Calculated properties

At the r2SCAN level, BaSi6N8 in No. 44 shows an electronic part of the relative permittivity (ε_el) of 4.43, a frequency of the lowest-lying optical mode of 94 cm^-1, a top of the phonon spectrum at Γ with the LO–TO correction applied of 1191 cm^-1 and a polar coupling factor 1/ε(∞) − 1/ε(0) of 0.1322. According to r2SCAN+D4, from the Fermi surface, 1T-ZrTe2 in P-3m1 has an average plasma frequency of 1.46 eV. At the HSE06 level, Ag2Mg2TeO6 in No. 12 shows a highest Γ-point phonon frequency without LO–TO splitting (HSE06) of 710 cm^-1, an IR intensity of the strongest mode (HSE06) of 1272 km/mol per formula unit, a total IR intensity per unit volume (HSE06) of 35.16 km/mol per Å³, a relative contribution of the most intense peak to the total infrared intensity at the HSE06 level of 24 % and a position of the strongest IR peak (HSE06) of 643 cm^-1. At the r2SCAN level, ScTi2N2 in No. 12 (spin-orbit: if heavy) shows an α²F-weighted log-average phonon energy from r2SCAN, including any correction for SOC of 31.0 meV, a London magnetic penetration depth of the defect-free crystal of 84 nm, an intrinsic coherence length ξ_0 (r²SCAN, SOC-corrected where applicable) of 406 nm and a λ⟨ω²⟩ (r2SCAN, with any SOC correction) of 633 meV². According to HSE06, Ag2AlBSe4 in I-4 has a calculated direct band gap of 2.40 eV. At the r2SCAN level, AgZn2AlS4 in I-42m shows a cell volume per atom of 20.4 Å³/atom. According to r2SCAN+rVV10, NaZn2GaTe4 in No. 121 has a density ρ of 4.96 g/cm³, a formation energy ΔE_cp relative to the most competing phases of 59 meV atom⁻¹ and a cohesive energy of the solid of 2.75 eV per atom. At the HSE06 level, Mg4CdSe5 in No. 82 shows a calculated direct band gap of 3.15 eV.